Computed values

Formula & Symmetry & Theory & Remark & Magnetic moment [μB/atom] \\
\hline
CaIn7Ga & Fmm2, orthorhombic & r2SCAN & - & 0.00 \\
CsTiCuAs2 & I-4m2, tetragonal & PBE & - & 0.00 \\
Rh3Te4 & C2/m & r2SCAN+rVV10 & - & 0.00 \\
titanium oxybromide & Pmmn, orthorhombic & rev-vdW-DF2 & - & 0.00 \\
Be2ThB2O7 & Pmn2_1, orthorhombic & r2SCAN & - & 0.00 \\
CaLu2S4 & C2/m, monoclinic & r2SCAN & - & 0.00 \\
PbAs & Fm-3m & r2SCAN & - & 0.00 \\
TmPt2B & P6_222, hexagonal & r2SCAN & 4f moments left out & 0.00 \\
calcium chloride & Cmmm, orthorhombic & HSE06 & - & 0.00 \\
GeSO4 & Pnma, orthorhombic & r2SCAN+rVV10 & - & 0.00 \\
HgIr2S4 & Fd-3m, cubic & r2SCAN & - & 0.00 \\
PbAcCuS3 & Cmcm & r2SCAN & - & 0.00 \\
LiNi4Sn4Ge & P3m1, trigonal & r2SCAN & - & 0.00 \\
Na2CaRhSi & P4/nmm, tetragonal & r2SCAN & - & 0.00 \\
Y3RuAs2 & P-3m1 & r2SCAN & the magnetic order is undecided & 0.00 \\
NaAsS2 & P2_1/c, monoclinic & r2SCAN & - & 0.00 \\
Rb2Ge2Si2O7 & P-31m & r2SCAN+rVV10 & - & 0.00 \\
LiPt2Ag2 & R-3m, rhombohedral & r2SCAN & - & 0.00 \\
KSrNb2O6 & P4/mmm, tetragonal & r2SCAN & - & 0.00 \\
NdAgTi2O6 & Cmcm & r2SCAN & 4f moments left out & 0.00 \\
zincblende tin monosulfide & - & r2SCAN+rVV10 & - & 0.00 \\
NiAsP & P213 & r2SCAN & - & 0.00 \\
β-SrCN2 & R-3m & r2SCAN & - & 0.00 \\
Ni2In3 & P-3m1 & PBEsol & - & 0.00 \\